| crystal | space group | system | functional | remark | result |
|---|---|---|---|---|---|
| MgGaAlSe2Te2 | P1, #1 | Br atom occupying a Se lattice site (BrSe) (site 1 of 2), 1 in 10 | HSE06 | - | theoretical widest gap near the Fermi level 1.436 eV; theoretical gap between filled and empty levels 0.813 eV; net spin moment of the cell 1 μB; largest spin moment on one atom 0.254 μB |
| Y8As4P3S | R-3m | - | OFR2 | - | density of states within about 0.4 eV of the Fermi level 0.169 states/eV per atom |
| ordered Si0.375Ge0.625O2 | P1, #1 | - | SevenNet-l3i5+D3(BJ) (machine-learned potential) | - | energy of mixing from SiO2 and GeO2 in the C2/c structure 11.69 meV/atom |
| Ag2SnTiS4 | Pmn21 | (110) surface, 10.5 Å film | r2SCAN | - | theoretical smallest direct gap 1.645 eV |
| Ti7FeIn4N4 | C2/m, #12 | close pair | PBEsol | doubtful | interaction energy of the pair (negative for attraction) 0.159 eV |
| Hf2TaGe2 | P4/mbm | neutral Ta vacancy, 30-atom cell | r2SCAN | - | mean outward shift of the defect site's first shell of neighbours -0.024 Å; largest shift of a host atom 0.131 Å |
| Ni2AuIn2 | P3m1, #156 | - | OFR2 | - | density of states within about 0.4 eV of the Fermi level 0.571 states/eV per atom |
| ferroelectric LiNbO3 | R3c | Cr substituting for Nb, 1 in 8 | HSE06 | - | theoretical gap between filled and empty levels 2.226 eV; net spin moment of the cell 1 μB; largest spin moment on one atom 1.047 μB |
| Sr2Ga2Al | C2/m | (010) surface, 9.2 Å film | MACE-MPA-0 (machine-learned potential) | - | surface energy 0.66 J/m² |
| ordered Sn0.125Ge0.75Si0.125 | Cm, #8 | neutral Si-site vacancy (VSi) (next to 4 Ge), 48-atom cell | HSE06 | doubtful: a label or description may not fit the structure that was computed | density of states within about 0.4 eV of the Fermi level 0.102 states/eV per atom |
| Pt6AuIn | P4/mmm | Ag substituting for Pt (next to 4 Au and 8 Pt), 1 in 24 | r2SCAN | - | lattice constant a 4.004 Å; lattice constant c 8.033 Å; mean distance from the doped site to its 12 nearest neighbours 2.846 Å; change in volume per atom 0.393 % |
| Ag2Zn3Ga2 | C2/m, #12 | (0 0 1) slab, 13.0 Å film | HSE06 | - | theoretical band gap 0.00 eV |
| ZrCo4Au | F-43m, #216 | neutral Zr-site vacancy (VZr), 24-atom cell | HSE06 | - | density of states within about 0.4 eV of the Fermi level 0.439 states/eV per atom; spin polarisation near the Fermi level -23.23 %; net spin moment of the cell 29.59 μB; largest spin moment on one atom 2.084 μB |
| Sr3CaFePtO8 | Amm2, #38 | - | PBEsol | - | density of states within about 0.4 eV of the Fermi level 0.260 states/eV per atom; spin polarisation near the Fermi level -24.96 %; largest spin moment on one atom 2.931 μB |
| Rb2MgCl2I2 | I4/mmm, #139 | (1 0 0) slab, 7.6 Å film | mBEEF | - | electron affinity 1.95 eV |
| ErCu2Si2 | I4/mmm, #139 | - | PBEsol | - | magnetic moment 0.50 μB per atom |
| LaRuIrAs2 | I-4m2, #119 | - | PBEsol+DMFT | - | theoretical band gap 0.00 eV |
| NbRh2Zn | I4/mmm, #139 | - | PBEsol | - | density of states within about 0.4 eV of the Fermi level 0.389 states/eV per atom |
| Nb2WMo3 | Cmmm | neutral W vacancy, 36-atom cell, from the pure elements | PBEsol | - | formation energy 4.53 eV |
| ScRuIn | P-62m | (10-10) surface, 4.4 Å film | PET-MAD-S 1.6 (machine-learned potential) | - | surface energy 1.35 J/m² |
| LuCrO4 | I41/amd, #141 | neutral Lu-site vacancy (VLu), 36-atom cell | r2SCAN | - | density of states within about 0.4 eV of the Fermi level 0.320 states/eV per atom; spin polarisation near the Fermi level 64.37 %; net spin moment of the cell 3 μB; largest spin moment on one atom 1.134 μB |
| GeSi5 | Pm, #6 | As atom occupying a Ge lattice site (AsGe), 1 in 8 | LDA | doubtful: it includes the strain energy of another functional's geometry | substitution energy 0.35 eV |
| Sn2SiGe3 | I-4m2, #119 | neutral Ge-on-Sn antisite (GeSn), 30-atom cell, from the pure elements | r2SCAN | - | formation energy -0.06 eV |
| HfCoIn5 | P4/mmm, #123 | neutral In-site vacancy (VIn) (12-fold site), 28-atom cell | PBEsol | - | density of states within about 0.4 eV of the Fermi level 0.459 states/eV per atom |
| L12-ordered AgCu3 | - | neutral Ag-on-Cu antisite (AgCu), 32-atom cell, Ag-rich | r2SCAN | - | formation energy 0.36 eV |
| marcasite-type RuN2 | - | Cu atom occupying a Ru lattice site (CuRu), 1 in 8 | HSE06 | - | density of states within about 0.4 eV of the Fermi level 0.202 states/eV per atom |
| In4GaAsSb4 | I-4m2 | - | HSE06 | - | theoretical band gap 0.21 eV |
| Ba4PI5 | P-1 | Se substituting for I (site 3 of 3), 1 in 15 | HSE06 | - | theoretical widest gap near the Fermi level 1.271 eV; theoretical gap between filled and empty levels 1.201 eV; net spin moment of the cell 1 μB; largest spin moment on one atom 0.705 μB |
| Pt2AgSe4 | P2/m, #10 | Br atom occupying a Se lattice site (BrSe) (next to 1 Ag and 3 Pt), 1 in 16 | HSE06 | doubtful: it includes the strain energy of another functional's geometry | substitution energy 1.09 eV |
| Ge2Si2C | Cm, #8 | - | MACE-MPA-0 (machine-learned potential) | without LO-TO splitting | highest zone-center phonon 586 cm⁻¹ |
| IrPTe | Pmn21 | (010) surface, 9.8 Å film | PBEsol | - | surface energy 1.45 J/m² |
| NiAs-type NbS | P63/mmc, #194 | (11-20) slab, 4.9 Å film | HSE06 | doubtful: it includes the strain energy of another functional's geometry | surface energy 1.12 J/m² |